DFT results

Q: What does HSE give for wurtzite Al0.67Sc0.33N with Ga on 8.33% of the cation sites (stress-free, one quasi-random Al28Sc16Ga4N48 cell) (remark: not checked against measurements)?
A: The a-axis length is 3.267 Å and the c-axis lattice constant is 5.024 Å.

Q: What does r²SCAN give for zinc blende GaN with Zn on 33.3% of the cation sites and Nb on 16.7% of the cation sites (stress-free, one quasi-random Ga24Zn16Nb8N48 cell) (remark: not checked against measurements)?
A: The a-axis length is 4.590 Å.

Q: What does r2SCAN+rVV10 give for wurtzite Zn0.667Mg0.333O, 180° domain wall, (10-10) wall plane (zigzag-type IDB*, one random solid-solution snapshot, N = 216 sites)?
A: The a_single-domain is 3.238 Å and the single-domain lattice constant c is 5.158 Å.

Q: What does GGA-PBEsol give for Sc-doped layered hexagonal GaN (8.33% of cation sites, layers held flat) (epitaxially strained to the (0001) plane of the wurtzite phase at 0% biaxial strain, single Ga44Sc4N48 SQS) (remark: not checked against measurements)?
A: The a-axis length is 3.210 Å and the c-axis lattice constant is 5.028 Å.

Task: estimate the r2SCAN+rVV10 result for polar orthorhombic (Pca21) HfO2 ((011) film at -3% biaxial strain) (remark: not checked against measurements).
Answer: a-axis length 5.074 Å, b 5.030 Å and c-axis lattice constant 5.031 Å

Q: What does r2SCAN+rVV10 give for perovskite SrTiO3 ((111) film at -1% biaxial strain, space group C2/c, pseudocubic axes a ≤ b ≤ c) (remark: not checked against measurements; its symmetry isn't settled)?
A: The unit-cell dimension a is 3.876 Å, the lattice constant b is 3.876 Å, the c lattice parameter is 3.886 Å, the V_cell/Z is 58.37 Å^3, the average bond angle at anions shared by neighboring octahedra is 172.7 deg and the largest cell-angle deviation Δθ_max from 90° is 0.7 deg.

Q: What does r2SCAN+rVV10 give for wurtzite GaN with Lu on 8.33% of the cation sites ((0001) film at -2% biaxial strain, one quasi-random Ga44Lu4N48 cell) (remark: not checked against measurements)?
A: The a-axis length is 3.157 Å and the c-axis lattice constant is 5.271 Å.

Q: What does r2SCAN+rVV10 give for In-doped layered hexagonal AlN (33.3% of cation sites, layers held flat) (epitaxially strained to the (0001) plane of the wurtzite phase at -1% biaxial strain, single Al32In16N48 SQS) (remark: not checked against measurements)?
A: The a-axis length is 3.209 Å and the c-axis lattice constant is 5.062 Å.

Q: What does r2SCAN+rVV10 give for wurtzite ZnO with Be on 8.33% of the cation sites (stress-free, one quasi-random Zn44Be4O48 cell) (remark: not checked against measurements)?
A: The a-axis length is 3.178 Å and the c-axis lattice constant is 5.122 Å.

Task: estimate the HSE result for polar orthorhombic (Pca21) ZrO2 with Ca on 6.25% of the cation sites and W on 6.25% of the cation sites (stress-free, one quasi-random Zr28Ca2W2O64 cell) (remark: not checked against measurements).
Answer: a-axis length 5.276 Å, b 5.065 Å and c-axis lattice constant 5.094 Å

Task: estimate the GGA-PBEsol result for IrO2 (space group P42/mnm).
Answer: unit cell dimension a 4.4723 Å and c lattice constant 3.1538 Å
Experiment gives it a = 4.498, c = 3.154 Å (tetragonal).

Task: estimate the r2SCAN+rVV10 result for Y-doped layered hexagonal GaN (16.7% of cation sites, layers held flat) (epitaxially strained to the (0001) plane of the wurtzite phase at -3% biaxial strain, single Ga40Y8N48 SQS) (remark: not checked against measurements).
Answer: a-axis length 3.186 Å and c-axis lattice constant 5.775 Å

Task: estimate the r2SCAN+rVV10 result for polar Pca2₁ Hf0.5Zr0.5O2 containing La on 18.8% of cation sites together with compensating O-site vacancies on 4.69% of O sites (stress-free, Hf13Zr13La6O61 SQS supercell, one configuration) (remark: not checked against measurements; the polar phase is strongly distorted).
Answer: a-axis length 5.293 Å, b 5.142 Å and c-axis lattice constant 5.201 Å

Q: What does r²SCAN give for SrPb3 (space group Pm-3m) (remark: the lattice has imaginary phonons at 295 K in one or more functionals)?
A: The unit cell dimension a is 5.005 Å.

Task: estimate the GGA-PBEsol result for polar orthorhombic (Pca21) HfO2 with Ca on 3.12% of the cation sites and compensating vacancies on 1.56% of the O sites ((001) film at 0% biaxial strain, one quasi-random Hf31CaO63 cell) (remark: not checked against measurements).
Answer: a-axis length 5.232 Å, b 5.021 Å and c-axis lattice constant 5.062 Å

Q: What does GGA-PBEsol give for polar orthorhombic (Pca21) Hf0.5Zr0.5O2 with Se on 3.12% of the anion sites (stress-free, Hf16Zr16O62Se2 SQS supercell, one configuration) (remark: not checked against measurements)?
A: The a-axis length is 5.278 Å, the b is 5.082 Å and the c-axis lattice constant is 5.079 Å.

Q: What does HSE give for polar orthorhombic (Pca21) HfO2 with N on 1.56% of the anion sites and F on 1.56% of the anion sites (unstrained Hf32O62NF supercell) (remark: not checked against measurements)?
A: The a-axis length is 5.246 Å, the b is 5.038 Å and the c-axis lattice constant is 5.069 Å.

Task: estimate the DFT-LDA result for La-doped layered hexagonal GaN (33.3% of cation sites, layers held flat) (epitaxially strained to the (0001) plane of the wurtzite phase at +3% biaxial strain, single Ga32La16N48 SQS) (remark: not checked against measurements).
Answer: a-axis length 3.496 Å and c-axis lattice constant 5.398 Å

Task: estimate the r²SCAN result for LaIr2Ge2 (space group P4/nmm).
Answer: unit cell dimension a 4.291 Å and c lattice constant 10.158 Å
Experiment gives LaIr2Ge2 (P4/nmm) a = 4.273, c = 10.134 Å (CaBe2Ge2 type).

Q: What does GGA-PBEsol give for wz-AlN with a cation-site Nd concentration of 33.3% (stress-free, Al32Nd16N48 SQS supercell, one configuration) (remark: not checked against measurements)?
A: The a-axis length is 3.370 Å and the c-axis lattice constant is 5.315 Å.

Task: estimate the r2SCAN+rVV10 result for the 180° domain wall on (11-20) in wurtzite Al0.417In0.583N (the armchair inversion boundary, one random arrangement of 240 sites).
Answer: a_single-domain 3.346 Å and single-domain lattice constant c 5.415 Å

Q: What does GGA-PBEsol give for Ga-doped rocksalt AlN with 66.7% of the cation sites substituted (stress-free, Ga32Al16N48 SQS supercell, one configuration)?
A: The a-axis length is 4.166 Å.

Task: estimate the GGA-PBEsol result for wurtzite Al0.67Sc0.33N with Si on 6.25% of the cation sites and compensating vacancies on 2.08% of the cation sites (stress-free, one quasi-random Al28Sc16Si3N48 cell) (remark: not checked against measurements).
Answer: a-axis length 3.252 Å and c-axis lattice constant 5.003 Å

Task: estimate the r²SCAN result for orthorhombic Ba (space group Cmcm, #63) (cell edges ordered a < c < b) (remark: the structure isn't fully relaxed; the lattice has imaginary phonons at 295 K in one or more functionals).
Answer: unit cell dimension a 4.427 Å, lattice constant b 8.010 Å and c lattice constant 7.466 Å

Task: estimate the r²SCAN result for hexagonal magnesium nickel silicide MgNi6Si6 (space group P6/mmm, #191).
Answer: unit cell dimension a 4.855 Å and c lattice constant 7.593 Å

Task: estimate the DFT-LDA result for perovskite-phase NaTaO3 ((001)-oriented film under 0% biaxial strain, Pnma phase, pseudocubic axes with a ≤ b) (remark: not checked against measurements).
Answer: unit-cell dimension a 3.847 Å, lattice constant b 3.847 Å, c lattice parameter 3.846 Å, V_cell/Z 56.89 Å^3, average bond angle at anions shared by neighboring octahedra 154.8 deg and largest cell-angle deviation Δθ_max from 90° 0.9 deg

Task: estimate the GGA-PBEsol result for layered hexagonal (held flat) AlN with B on 4.17% of the cation sites (clamped to the wurtzite phase's (0001) plane at 0% biaxial strain, one quasi-random Al46B2N48 cell) (remark: not checked against measurements).
Answer: a-axis length 3.091 Å and c-axis lattice constant 4.484 Å

Task: estimate the HSE result for wurtzite ZnO alloyed with Li and Y at 16.7% and 16.7% of the cation sites, respectively (stress-free, Zn32Li8Y8O48 SQS supercell, one configuration) (remark: not checked against measurements).
Answer: a-axis length 3.356 Å and c-axis lattice constant 5.095 Å

Task: estimate the r²SCAN result for polar orthorhombic (Pca21) HfO2 with Ti on 6.25% of the cation sites ((111) film at +1% biaxial strain, one quasi-random Hf30Ti2O64 cell) (remark: not checked against measurements).
Answer: a-axis length 5.277 Å, b 5.027 Å and c-axis lattice constant 5.058 Å

Task: estimate the r2SCAN+rVV10 result for anatase TiO2:Zr (1 Zr_Ti per 8 f.u.) ((101) film at -2% biaxial strain, space group Cm, the ideal anatase cell's axes) (remark: not checked against measurements).
Answer: unit-cell dimension a 3.843 Å, lattice constant b 3.725 Å, c lattice parameter 9.636 Å, V_cell/Z 34.46 Å^3 and largest cell-angle deviation Δθ_max from 90° 2.6 deg

Task: estimate the HSE result for Si,Ti-codoped polar orthorhombic HfO2 (Pca2₁) with 3.12% Si and 3.12% Ti on the cation sites (stress-free, Hf30SiTiO64 SQS supercell, one configuration) (remark: not checked against measurements).
Answer: a-axis length 5.278 Å, b 5.011 Å and c-axis lattice constant 5.043 Å

Q: What does DFT-LDA give for a (111) superlattice of perovskite SrTiO3 and SrSnO3 (2 and 2 cation planes in turn, stress-free, space group Pc, pseudocubic axes a ≤ b ≤ c) (remark: not checked against measurements)?
A: The unit-cell dimension a is 3.921 Å, the lattice constant b is 3.934 Å, the c lattice parameter is 3.934 Å, the V_cell/Z is 60.70 Å^3, the average bond angle at anions shared by neighboring octahedra is 162.1 deg and the largest cell-angle deviation Δθ_max from 90° is 0.3 deg.